{"compound": "gas-phase protolysis Ir(EtCp)(CO)2 + N2H4 → Ir(NH2NH)(CO)2 + EtCpH", "system": "EtCpH: 1-ethylcyclopentadiene", "method": "ωB97M-V//ωB97X-D3(BJ)", "remark": "this method missed its lab check on activation energies", "298 K activation enthalpy for the singlet channel measured from the separated-reactant asymptote [kJ/mol]": 112.3}
{"compound": "CeO2", "space_group": "Fm-3m", "system": "fluorite-type structure, in shear on (001) along [110], other stresses relaxed", "method": "r²SCAN", "remark": "past the first instability in r2SCAN", "frequency of the softest non-translational phonon mode in a small supercell under 21% shear strain (negative values denote imaginary modes) [THz]": -0.59}
{"compound": "wurtzite GaN", "space_group": "P63mc", "system": "Ru on Ga's site, charge +2, spin 1/2, about Cs symmetry", "method": "PBEsol on HSE06 geometries", "total net spin on gallium atoms [electrons]": 0.09, "total net spin on nitrogen atoms [electrons]": 0.36, "total net spin on ruthenium atoms [electrons]": 0.55}
{"compound": "Si-Si bond cleavage in Si(SiH3)F2-SiH3 (a cluster model of silicon) by F⁻ in aqueous solution", "system": "no further explicit waters, etchant at 1 mol/L, associative path", "method": "LC-ωPBE-D3(BJ)/SMD//B3LYP-D4", "remark": "this method missed its lab check; no saddle was found, so a constrained structure stands in for it; with so few waters the separated reactants lie too high, so the etchant seems too reactive", "first transition-state free energy referenced to the reactants at infinite separation (silicon–fluorine bond formation, 25 °C) [kJ/mol]": 20.7, "free energy of the second transition state (Si–Si bond breaking) with respect to the isolated reactants at 25 °C [kJ/mol]": 4.2}
{"compound": "CH3NCHC(CH2)OH(ads) → CH3NCHC(CH2)O(ads) + H(ads) on NiSi(010) (Ni/Si termination, b < a < c)", "method": "rev-vdW-DF2", "dTS(O-H), breaking bond [Å]": 1.29, "modulus of the imaginary harmonic frequency of the transition structure on a rigid slab [cm-1]": 923, "net QTAIM charge on the adsorbate in the transition state [e]": -1.67, "zero-point energy correction to the forward activation energy [eV]": -0.18}
{"compound": "hydroxylated α-Al2O3(0001) with a bridging OH density of 15.3 nm⁻²", "system": "band of the C-C stretch of CH2 bonded to C and Ru (mixed with the umbrella of CH3 bonded to C; scissor of CH2 bonded to C and Ru; the higher in wavenumber of 2 such; one mode per cell) at the reacting site after the step Ru(dmbd)(CO)3 → Ru(dmbd)(CO)2* + CO (dmbd = 2,3-dimethylbutadiene), 1.4 nm² cell", "method": "GGA-PBEsol", "remark": "not checked against measurements; the product may have lower forms", "surface-normal component of the infrared intensity per cell [km/mol]": 0.0}
{"compound": "amorphous InGaZnO_x (In/Ga/Zn molar ratio 1/3/2)", "system": "O atom (bonded to 3 Ga; 3.63 Å from the defect) at interstitial H (charge -1; as a hydroxyl; nearest metals Ga at 2.4 Å, Zn at 2.5 Å, In at 2.6 Å, Zn at 2.8 Å and Zn at 2.8 Å)", "method": "r²SCAN", "remark": "not checked against measurements; a learned potential made the glass; metals trap two of the electrons, and in HSE06 such forms are almost never as stable as charge +1; without the cell's charged background, about 0.2 eV higher per unit of positive charge; with the core hole its sign may differ", "initial-state O 1s core-level shift (CLS) from the mean O binding energy in the defect-free film [eV]": -0.09, "O 1s binding energy shift in the initial-state approximation, relative to the same atom without the defect [eV]": 0.02}
{"compound": "silicon (Si)", "system": "substitutional antimony dopant adjacent to a substitutional arsenic dopant, net spin 1 μB at charge +1 and 0 μB at charge 0", "method": "HSE", "remark": "it has rearranged away from the named sites; the pair isn't bound at some charges; one vibration describes it poorly; from an extrapolated curve; such values missed their lab check", "HR factor, q = 0, starting at the q = +1 geometry": 24}
{"compound": "W", "space_group": "Pm-3n", "system": "Be migration by the interstitial mechanism", "method": "PBEsol on r²SCAN geometries", "remark": "not checked against measurements", "formation energy of the highest transition state for Be migration, referenced to bulk Be [eV]": 3.92}
{"compound": "reaction Rh(cod)(Cp)* → Rh(Cp)* + cod* on Rh(111) precovered with 10.2 H per nm²", "system": "1.57 nm² cell, cod: 1,5-cyclooctadiene", "method": "RPBE//rev-vdW-DF2", "remark": "DFT didn't follow the whole path; the clean surface's value is doubtful", "coverage-induced shift of the transition-state energy from its clean-surface value, both relative to the gas phase [eV]": 0.16}
{"compound": "β-Si3N4", "space_group": "P63/m", "system": "C on Si's site next to Hf on Si's site, charge -3, spin 1/2, about C1 symmetry, nucleus: Si with 4 N at 1.77 to 1.91 Å and 1 C at 1.93 Å, 1.93 Å from the atom with the most spin", "method": "PBEsol on HSE06 geometries", "net unpaired spin inside the atomic Voronoi polyhedron [electrons]": 0.016}
{"compound": "amorphous In-Ga oxide (In:Ga = 1:5)", "system": "O atom (bonded to 3 Ga; 2.55 Å from the defect) at an O vacancy with one H 2.8 Å away (charge -1; as H on metal; the missing O was bonded to 3 Ga; the metals nearest to the vacant site are Ga at 1.5 Å, Ga at 1.7 Å, Ga at 2.2 Å, Ga at 3.2 Å and Ga at 3.3 Å)", "method": "LAK on r²SCAN geometries", "remark": "such values missed their lab check; a learned potential made the glass; metals trap two of the electrons, and in HSE06 such forms are almost never as stable as charge +1", "¹⁷O quadrupole coupling constant (C_Q) [MHz]": 4.71}
{"compound": "non-crystalline SiO2 carrying 4.1 OH per nm² of surface", "system": "C atom (in a molecule with no bond to the surface; bonded to 3 H and C; one of 3 alike) of intact adsorbed tBuOH, coverage 0.69 per nm²", "method": "PBEsol ΔSCF on r²SCAN+rVV10 geometries", "remark": "not checked against measurements; one small patch, and a learned potential made the glass; the surface is metastable, as it has a lower form", "core-level C 1s binding-energy shift (relative to C bonded to 3 H and C in gaseous tBuOH) [eV]": -0.12}
{"compound": "gallium arsenide (GaAs)", "system": "palladium replacing gallium, net spin 2 μB at charge -1 and 1 μB at charge -2", "method": "HISS", "remark": "the spin is unsure; such barriers missed their lab check, and real ones can be far lower", "Marcus barrier for electron capture in charge state -1 [eV]": 0.17, "nonradiative hole capture barrier in the Marcus approximation, charge state -2 before capture [eV]": 1.84}
{"compound": "RuAl(110) slab with Al/Ru termination and a CH3O adsorbate layer", "system": "1.01 nm² cell", "method": "optB88-vdW//rev-vdW-DF2", "remark": "not checked against measurements", "adlayer energy of formation normalized per adsorbate, 1.0 adsorbates per nm², reference gases CH4, H2O and H2 [eV]": 0.04, "adlayer energy of formation normalized per adsorbate, 3.0 adsorbates per nm², reference gases CH4, H2O and H2 [eV]": 0.07, "adlayer energy of formation normalized per adsorbate, 3.9 adsorbates per nm², reference gases CH4, H2O and H2 [eV]": 0.06, "adlayer energy of formation normalized per adsorbate, 5.9 adsorbates per nm², reference gases CH4, H2O and H2 [eV]": 0.07, "adlayer energy of formation normalized per adsorbate, 7.9 adsorbates per nm², reference gases CH4, H2O and H2 [eV]": 0.14, "adlayer energy of formation normalized per adsorbate, 8.9 adsorbates per nm², reference gases CH4, H2O and H2 [eV]": 0.30}
{"compound": "In-Zn-O in the amorphous phase (In:Zn at. ratio 1:3)", "system": "O atom (bonded to 1 In and 3 Zn; 3.16 Å from the defect) at an O vacancy with one H 3.9 Å away (charge -1; as H on metal; the missing O was bonded to 1 In and 3 Zn; the metals nearest to the vacant site are Zn at 1.5 Å, Zn at 1.7 Å, Zn at 1.8 Å, Zn at 2.6 Å and Zn at 2.9 Å)", "method": "r²SCAN", "remark": "such values missed their lab check; a learned potential made the glass; metals trap two of the electrons, and in HSE06 such forms are almost never as stable as charge +1", "¹⁷O quadrupole coupling constant (C_Q) [MHz]": -0.96, "quadrupolar asymmetry": 0.26}
{"compound": "bulk CdF2", "space_group": "Fm-3m", "system": "etch reaction CdF2(s) + CH3OH(g) → CdF(OCH3)(g) + HF(g)", "method": "r²SCAN+rVV10", "overall reaction energy, normalised to the number of atoms removed [eV]": 3.70}
{"compound": "Ge on Zr's site in amorphous Ni50Zr50", "system": "mean over sites", "method": "r²SCAN", "remark": "a learned potential made the glass", "Bader effective charge of Ge, positive for electron loss [e]": -0.70, "Bader region volume of the Ge atom [Å3]": 19.4, "magnetic moment of the germanium atom, m(Ge) [μB]": 0, "nearest-neighbor distance of Ge [Å]": 2.46}
{"compound": "scission of the Ge–O linkage in Ge(GeH3)3–OGeH3 (cluster representing the native oxide on Ge) by H3PO4 in water", "system": "3 further explicit waters, etchant at 1 mol/L, an alternative to the lowest path found, direct path with no adduct", "method": "ωB97M-V/SMD//B3LYP-D4", "remark": "this method missed its lab check", "free energy of activation ΔG_act (25 °C, max. rise from reactants or any prior minimum) [kJ/mol]": 59.8}
{"compound": "monoclinic hafnium oxide", "space_group": "P21/c, No. 14", "system": "nitrogen in an interstitial position adjacent to zirconium replacing hafnium, charge +2, spin 1/2, about C1 symmetry, nucleus: O with 1 N at 1.36 Å and 3 Hf at 2.24 to 2.43 Å, 1.36 Å from the atom with the most spin", "method": "PBEsol on HSE06 geometries", "isotropic part of the ¹⁷O hyperfine tensor [MHz]": -6.50, "¹⁷O anisotropic HFCC A_aniso (A∥ = A_iso + 2A_aniso) [MHz]": -22.1, "¹⁷O quadrupole coupling constant [MHz]": -11.0, "net unpaired spin inside the atomic Voronoi polyhedron [electrons]": 0.124}
{"compound": "In-Ga-O in the amorphous phase (In:Ga at. ratio 1:1)", "system": "Ga atom (with a share of the trapped electrons; neighbours O at 1.89 and 2.03 Å; H at 1.70 Å; nearest metal In at 2.64 Å; 1.53 Å from the defect) at an O vacancy holding one H (charge -1; as H on metal; the missing O was bonded to 3 In and 1 Ga; nearest metals Ga at 1.5 Å, In at 2.4 Å, In at 2.4 Å, In at 2.5 Å and Ga at 3.6 Å)", "method": "r²SCAN", "remark": "such values missed their lab check; a learned potential made the glass; it may ionize in a larger cell; metals trap two of the electrons, and in HSE06 such forms are almost never as stable as charge +1; the sign means little, as η is near 1", "C_Q(⁷¹Ga) [MHz]": 16.0, "quadrupolar asymmetry": 0.98}
{"compound": "amorphous InGaZnO_x (In/Ga/Zn molar ratio 3/1/1)", "system": "O atom (bonded to 3 In and 1 Ga; 2.72 Å from the defect) at an O vacancy holding two H (charge 0; as two H on metals; the missing O was bonded to 4 In; nearest metals In at 2.1 Å, In at 2.2 Å, In at 2.4 Å, In at 2.6 Å and In at 3.8 Å)", "method": "r²SCAN", "remark": "not checked against measurements; a learned potential made the glass; the structure isn't a minimum in HSE06; with the core hole its sign may differ", "initial-state O 1s core-level shift (CLS) from the mean O binding energy in the defect-free film [eV]": -0.06, "O 1s binding energy shift in the initial-state approximation, relative to the same atom without the defect [eV]": -0.21}
{"compound": "metathesis reaction MoOF4 + Zn(C2H5)2 → MoO(C2H5)F3 + Zn(C2H5)F in the gas phase", "method": "ωB97M-V on a saddle from the learned potential OrbMol-v2", "remark": "not checked against measurements; DFT didn't confirm this saddle", "saddle-point electronic energy on the singlet PES relative to the reactant asymptote [kJ/mol]": -4.8}
{"compound": "single palladium adatom on the (111) surface of TiN with a full monolayer of oxygen where the next nitrogen layer would be", "method": "rev-vdW-DF2", "remark": "the same calculation in r2SCAN+rVV10 missed its lab check on metal adatoms; an idealized termination", "adatom binding energy relative to the free atom (negative = bound) [eV]": -1.587}